Simulation summary

formula  system  method  remark  log10 of the net turnover frequency in s⁻¹ at 150 °C, neglecting competing reactions  log10 of the net turnover frequency in s⁻¹ at 250 °C, neglecting competing reactions  log10 of the net turnover frequency in s⁻¹ at 350 °C, neglecting competing reactions
methylated amorphous SiO2 (a model of SiOCH), with 2.8 Si-CH3 and 1.4 OH per nm²  reaction Ru(dmbd)(CO)3 → Ru(dmbd)(CO)2* + CO (Ru(dmbd)(CO)3 = tricarbonyl(2,3-dimethylbutadiene)ruthenium) at a full inhibitor layer of acetic acid (bound by AcOH + OH* → C2H3O2* + H2O; 0.7 per nm²), 1.45 nm² cell, gas at 10 Pa  transition-state theory on r2SCAN+rVV10  not checked against measurements; an unconfirmed saddle; one patch of a glass that a learned potential made; the slab may have a lower form; with estimated vibrations  -14.8  -12.3  -10.6